Calculated properties

At the r2SCAN+rVV10 level, cesium monoantimonide (CsSb) (I4/mmm) shows a field gradient Vzz at Sb of -43.85 10²¹ V/m², an asymmetry η of the gradient at Sb of 0.35 and a frequency of ¹²¹Sb's highest NQR line of 168.77 MHz.